According to band alignment in G0W0 (on r2SCAN's bands), the (110) surface of chalcopyrite MgSnAs2 in I-42d (against: GaAs) (remark: about 0.3 eV more on a face of like energy) has a barrier for electrons from GaAs by G0W0 of -0.32 eV.